{"compound": "monoclinic ordered CsO₃Br₀.₅Cl₀.₅(010) surface", "space_group": "Cm, No. 8", "system": "6.4-Å-thick slab", "method": "DFT (PBEsol)", "ionization energy [eV]": 6.44}
{"compound": "trigonal SnSi₂Ge₃(112̄0) surface", "space_group": "P3m1, No. 156", "system": "H-passivated thin film, t = 6.1 Å", "method": "DFT (PBEsol)", "ionization energy [eV]": 4.67}
{"compound": "orthorhombic YAl₂N₃ (yttrium aluminum nitride)", "space_group": "Cmc2₁, No. 36", "system": "(110) surface plane, 15.0-Å-thick slab", "method": "HSE06@PBE", "ionization energy [eV]": 4.57}
{"compound": "hexagonal InGaO₃(101̄0) surface", "system": "11.5-Å-thick slab", "method": "HSE06@PBE", "ionization energy [eV]": 7.25}
{"compound": "HfSnO4", "space_group": "Cmmm", "system": "(100) surface, 6.8 Å film", "method": "DFT (PBE)", "ionization energy [eV]": 7.68}
{"compound": "LiMgAs", "space_group": "F-43m", "system": "(110) surface, 11.0 Å film", "method": "DFT (r2SCAN)", "ionization energy [eV]": 4.77}
{"compound": "monoclinic MgCaCl₄ (magnesium calcium chloride)", "space_group": "P2/m, No. 10", "system": "two-dimensional (2D) nanosheet, 2-layer slab", "method": "HSE06@PBE", "ionization energy [eV]": 9.08}
{"compound": "BaFI", "system": "two-dimensional (2D) nanosheet", "method": "DFT (r2SCAN)", "ionization energy [eV]": 7.16}
{"compound": "cubic aluminum antimonide(110) surface", "space_group": "F4̄3m, No. 216", "system": "8.8-Å-thick slab", "method": "DFT (r2SCAN)", "ionization energy [eV]": 5.12, "expt.": "ionisation energy 5.22 eV (single crystal, (110) face, 2e+17 carriers per cm³, 300 K, p-type, photoemission threshold)"}
{"compound": "monoclinic ordered Ge₀.₅Si₀.₅O₂(001) surface", "space_group": "P2₁/c, No. 14", "system": "7.0-Å-thick slab", "method": "PBE+D3", "ionization energy [eV]": 7.19}
{"compound": "trigonal HfSSe", "space_group": "P3̄m1, No. 164", "system": "two-dimensional (2D) nanosheet, 1-layer slab", "method": "DFT (PBEsol)", "remark": "doubtful", "ionization energy [eV]": 6.02}
{"compound": "rhombohedral ordered In₀.₆Ga₀.₄P₀.₄As₀.₆(112̄0) surface", "space_group": "R3m, No. 160", "system": "8.4-Å-thick slab", "method": "DFT (PBE)", "ionization energy [eV]": 5.07}